Task: estimate the PBEsol result for the Ni$_{2}$Pt$_{2}$CoSi$_{4}$ (11-20) surface (space group P3m1) (3.9 Å film).
Answer: density of states within about 0.2 eV of the Fermi level 0.738 states/eV per atom

Q: What does HSE12s give for the Al$_{2}$Ni$_{2}$Sc (100) surface (space group P4/nmm) (5.7 Å film)?
A: The density of states within about 0.2 eV of the Fermi level is 0.534 states/eV per atom.

Q: What does LDA give for the Ru$_{2}$BaO$_{8}$ (110) surface (space group C2/m) (4.7 Å film)?
A: The density of states within about 0.2 eV of the Fermi level is 0.849 states/eV per atom, the spin polarisation near the Fermi level is 63.46 % and the largest spin moment on one atom is 0.469 μB.

Q: What does HSE06 give for the D019 InNi$_{3}$ (0001) surface (4.2 Å film)?
A: The density of states within about 0.2 eV of the Fermi level is 0.345 states/eV per atom, the spin polarisation near the Fermi level is -12.65 % and the largest spin moment on one atom is 0.969 μB.

Q: What does r²SCAN give for the (100) surface of TaNi5 (space group C2/m) (11.4 Å film)?
A: The density of states within about 0.2 eV of the Fermi level is 0.973 states/eV per atom.

Task: estimate the HSE06 result for a (110) film of Ti6C5 (about 9 Å thick, with Zr for the outermost Ti).
Answer: density of states within about 0.2 eV of the Fermi level 0.335 states/eV per atom

Task: estimate the WC result for the Al$_{2}$AgCo (110) surface (space group Fm-3m) (4.2 Å film).
Answer: density of states within about 0.2 eV of the Fermi level 0.806 states/eV per atom

Task: estimate the r²SCAN+rVV10 result for NiI3 (space group R-3) (remark: doubtful: the cells may differ in a second way, such as a distortion that only some of them made, so their differences needn't come from the stated change).
Answer: density of states within about 0.2 eV of the Fermi level 0.858 states/eV per atom

Q: What does HSE06 give for the CuNiCo$_{2}$ (100) surface (space group I-4m2) (5.3 Å film)?
A: The density of states within about 0.2 eV of the Fermi level is 0.219 states/eV per atom and the largest spin moment on one atom is 2.308 μB.

Q: What does r²SCAN give for the In$_{3}$Pd$_{7}$ (010) surface (space group C2/m) (8.2 Å film)?
A: The density of states within about 0.2 eV of the Fermi level is 0.391 states/eV per atom.

Task: estimate the PBEsol result for a (10-10) slab of AgHf$_{6}$Sb$_{2}$ (about 13 Å thick (on the ordered crystal's own axes), with Zr for the outermost Hf).
Answer: density of states within about 0.2 eV of the Fermi level 1.010 states/eV per atom

Q: What does PBEsol give for AlIr$_{2}$TaSr (space group I-4m2)?
A: The density of states within about 0.2 eV of the Fermi level is 0.775 states/eV per atom, the shear modulus (Hill average) is 40.05 GPa, the Young's modulus (Hill average) is 109.6 GPa, the elastic constant C11 is 177.1 GPa, the elastic constant C12 is 116.0 GPa and the elastic constant C13 is 116.1 GPa.